Computed values

| Compound | Symmetry | Case | Theory | Remark | Substitution energy [eV] |
|---|---|---|---|---|---|
| Ga$_5$AlSb$_6$ | Pm | As substituting for Sb (site 5 of 6), site fraction 1/12 | HSE06 | doubtful: it includes the strain energy of another functional's geometry | -0.2 |
| anti-ThCr2Si2-type La$_2$BiO$_2$ | - | Cl substituting for O, site fraction 1/10 | SevenNet-0 (machine-learned potential) | - | 3.1 |
| Ag3SbF12 | P-1 | Cl substituting for F (site 2 of 6), 1 in 24 | SevenNet-l3i5 (machine-learned potential) | - | 1.3 |
| MgAu$_3$Cu | C2/c | Pb substituting for Mg, site fraction 1/6 | OFR2 | doubtful: it includes the strain energy of another functional's geometry | 1.8 |
| La2Zn4GaAl3 | C222 | Hf substituting for La, 1 in 6 | r2SCAN | doubtful | 2.3 |
| CuAuO$_2$ | I4$_1$22 | Sn substituting for Au, site fraction 1/8 | r²SCAN+SOC | doubtful: it includes the strain energy of another functional's geometry | -2.0 |
| ZrP | R3m | S substituting for P (site 2 of 2), 1 in 14 | PBEsol | - | -0.4 |
| Zr$_5$AgSn$_3$ | P6$_3$/mcm | Au substituting for Ag, site fraction 1/4 | PET-OMAD-S (machine-learned potential) | - | -0.8 |